Computed values

AgAl₆ (space group R-3m, no. 166), (11-20) slab, thickness t = 4.3 Å by DFT (PBEsol) -> work function 4.3 eV
CdZnS₂ (space group Cm, no. 8), (010) slab, thickness t = 5.9 Å by HSE06 hybrid DFT -> computed band gap 3.0 eV
Al₆PAs₅ (space group P-4m2, no. 115) by HSE06 hybrid DFT -> computed widest gap near the Fermi level 2.047 eV, computed gap between filled and empty levels 2.047 eV
HfZrTi₂N₄ (space group P4mm, no. 99), (110) slab, thickness t = 8.8 Å by r2SCAN meta-GGA -> mean distance to the nearest neighbour 2.076 Å, distance between the film's outermost nuclei 6.839 Å, shortest distance between two atoms 1.942 Å
Mo₂CoRh₃Cu₂ (space group C222, no. 21) by r2SCAN-L (remark: doubtful: it includes the strain energy of another functional's geometry) -> formation energy 0.0 eV/atom
BaHfAs₂ (space group P6₃/mmc, no. 194), neutral Ba vacancy, simulation box of 32 atoms by BEEF-vdW -> density of states within about 0.4 eV of the Fermi level 0.272 states/eV per atom
HfBi₂Sb (space group Cmc2₁, no. 36) by PET-OMat-S (machine-learned potential) -> volume 27 Å³/atom
Sc₄InN₃ (space group P6₃/mmc, no. 194), neutral N vacancy (site 2 of 2), relative to the pure elements, supercell of 48 atoms by HSE06 hybrid DFT (remark: doubtful: it includes the strain energy of another functional's geometry) -> formation energy 4.7 eV